DFT-r2SCAN predicts that Heusler Ni2ZrGa has a mean energy of a set of vacancies of -0.14 eV. DFT-r2SCAN gives PaFeAl (C2/m) a bulk modulus of 115 GPa.